{"formula": "hydroxylated α-cristobalite SiO2(101) with 4.9 single silanols per nm²", "case": "reaction O-BCl2* + H2O → O-BCl(OH)* + HCl (co-reactant's ligand exchange; following O-H* + BCl3 → O-BCl2* + HCl; the grafted B is bonded to one O of the surface), cell cross-section 1.63 nm² parallel to the surface", "xc": "rev-vdW-DF2//r2SCAN+rVV10", "remark": "not checked against measurements", "adsorption energy prior to reaction, negative for binding [eV]": -0.85, "energy of reaction between isolated reactants and isolated products [eV]": -0.47, "reaction energy at the most stable site found, from separated reactants to separated products [eV]": -0.61, "ΔE_rxn from the separated reactants to the adsorbed products, prior to desorption [eV]": -0.87, "E_des of the gaseous product [eV]": 0.40}
{"formula": "gaseous Co(C2H4)2", "case": "name: bis(ethylene)cobalt", "xc": "ωB97M-V//ωB97X-D3(BJ)", "C 2p contribution to the orbital occupied by the extra electron at the optimized anion geometry [%]": 74, "Co 4s contribution to the orbital occupied by the extra electron at the optimized anion geometry [%]": 7, "Co 3d contribution to the orbital occupied by the extra electron at the optimized anion geometry [%]": 4, "excess-electron MO fraction outside the free atoms' occupied AO shells (optimized anion) [%]": 9, "RMS radius of the excess-electron orbital in the relaxed anion [angstrom]": 2.2}
{"formula": "hexagonal lanthanum oxide", "sg": "P-3m1, no. 164", "case": "Bi dopant on a La site (Bi_{La}), energetically preferred configuration in each charge state", "xc": "HSE06", "remark": "not checked against measurements", "lowest eigenvalue of the elastic dipole tensor in charge state +2, with the Fermi level at the VBM (positive for lattice expansion) [eV]": -1.3, "median eigenvalue of Pij for q = +2 and EF = Ev (positive = lattice expansion) [eV]": -1.2, "largest principal value of the elastic dipole tensor in charge state +2 with the Fermi level at the VBM (positive for lattice expansion) [eV]": 6.7}
{"formula": "CH2C(O)N on Cu(111)", "xc": "rev-vdW-DF2", "d(C_ads–Cu_surf), shortest [angstrom]": 2.06, "d(N_ads–Cu_surf), shortest [angstrom]": 1.90, "d(O_ads–Cu_surf), shortest [angstrom]": 2.00, "C–H bond distance in the adsorbate [angstrom]": 1.09, "length of the C–C bond in the adsorbed state [angstrom]": 1.46, "C–N bond distance in the adsorbate [angstrom]": 1.37}